crystal	symmetry	case	functional	remark	result	measured
Re$_{2}$CoGa	Fm-3m	in the Fe$_{2}$CoGa lattice	PBEsol	-	density of states within about 0.2 eV of the Fermi level 1.250 states/eV per atom; mean Fermi velocity 2.612 10⁵ m/s; spin polarisation near the Fermi level -37.55 %; largest spin moment on one atom 0.672 μB	-
PdNi	P-6m2	-	AM05	-	density of states within about 0.2 eV of the Fermi level 1.923 states/eV per atom; mean Fermi velocity 2.199 10⁵ m/s; spin polarisation near the Fermi level -82.29 %; largest spin moment on one atom 0.869 μB	-
HfTi$_{2}$NbN$_{4}$	Pmm2	-	PBEsol	-	density of states within about 0.2 eV of the Fermi level 0.382 states/eV per atom	-
NbWGeSi$_{3}$	Cm	4 GPa	PBE	-	density of states within about 0.2 eV of the Fermi level 0.255 states/eV per atom	-
MgZnSe$_{2}$	P4/mmm	[110]–[001] shear strain: +4.5%	LDA	doubtful	density of states within about 0.2 eV of the Fermi level 0.163 states/eV per atom	-
PdNi3GeSi3	Pm	-1% biaxial strain in the (100) plane	r2SCAN	-	density of states within about 0.2 eV of the Fermi level 0.250 states/eV per atom; energy relative to the unstrained cell 2.304 meV/atom; mean in-plane stress, positive in tension -2.806 GPa	-
HgRuP2	R3m	-	r2SCAN	-	density of states within about 0.2 eV of the Fermi level 0.741 states/eV per atom; mean Fermi velocity 3.983 10⁵ m/s	-
L10 PdPt	-	-	PBEsol	-	density of states within about 0.2 eV of the Fermi level 1.812 states/eV per atom; mean Fermi velocity 3.426 10⁵ m/s; shear modulus (Hill average) 70.85 GPa; Young's modulus (Hill average) 194.2 GPa; elastic constant C11 370.7 GPa; elastic constant C12 166.4 GPa	-
GaBSb$_{2}$	C2/m	-	PBE	-	density of states within about 0.2 eV of the Fermi level 0.413 states/eV per atom	-
Ag7In3	P3m1	-	LDA (VWN)	-	density of states within about 0.2 eV of the Fermi level 0.335 states/eV per atom	-
NbTi2Se6	C2/m	-	LDA	-	density of states within about 0.2 eV of the Fermi level 0.459 states/eV per atom	-
4H hexagonal silver	-	[1-100]–[0001] shear strain: +6.75%	PBE	-	density of states within about 0.2 eV of the Fermi level 0.274 states/eV per atom; shear stress 1.407 GPa	-
L11 CuPt	R-3m	-	LDA	doubtful	density of states within about 0.2 eV of the Fermi level 0.414 states/eV per atom	-
hcp cobalt	-	-	r2SCAN	-	density of states within about 0.2 eV of the Fermi level 0.727 states/eV per atom; spin polarisation near the Fermi level -68.58 %; largest spin moment on one atom 1.896 μB	ordered moment 1.72 μB (for Co, 0 K, neutron diffraction)
TaMoS3Se	P3m1	+1% biaxial strain in the (0001) plane	r2SCAN+D3(BJ)	-	density of states within about 0.2 eV of the Fermi level 0.422 states/eV per atom	-
CdSiSeTe$_{2}$	R3m	-2.4% (0001) biaxial strain	PBE+rVV10L	doubtful: the k-mesh, or the interpolation on it, may be too coarse	density of states within about 0.2 eV of the Fermi level 0.434 states/eV per atom	-